Task: estimate the DFT-r2SCAN result for interstitial N in zinc-blende ZnS (space group F-43m).
Answer: Bader charge of the N atom in charge state +1 -1.24 e, Bader charge of the N atom in charge state 0 -1.20 e and Bader charge of the N atom in charge state -1 -1.36 e